formula & symmetry & case & theory & remark & ΔE$_{f}$ [eV] \\
\hline
Zn$_{3}$Mg$_{2}$S$_{5}$ & Cm & neutral Mg antisite on the Zn site (site 3 of 3), pure-element reservoirs, 30-atom supercell & GGA-PBEsol & - & -1.18 \\
B2NP & R3m & neutral N vacancy, 28-atom cell, from the pure elements & GGA-PBE & doubtful: it includes the strain energy of another functional's geometry & 1.96 \\